With DFT-r2SCAN, we obtain for an O atom (bonded to 2 In and 1 Ga; 2.85 Å from the defect) at an O vacancy holding one H (charge +1; as H on metal; the missing O was bonded to 2 In and 1 Ga; nearest metals In at 2.0 Å, In at 2.2 Å, Ga at 2.9 Å, Ga at 3.1 Å and Zn at 3.2 Å) in low-density amorphous InGaZnO₄ (5.53 g/cm³) (remark: such values missed their lab check; a learned potential made the glass) a C_Q(¹⁷O) of 4.65 MHz and an electric field gradient asymmetry parameter of 0.24.